Simulation summary

the reaction MoCl5* + SiI3* → MoCl4* + SiClI3* on Mo/Si-terminated tetragonal MoSi2(110)
functional: rev-vdW-DF2
Mo-Cl distance in the transition state (breaking bond): 3.44 Å
Cl-Si distance in the transition state (forming bond): 2.64 Å
magnitude of the transition state's imaginary frequency (rigid slab): 66 cm-1
net Bader charge on the adsorbate in the transition state: -1.58 e
zero-point correction to the forward barrier: -0.01 eV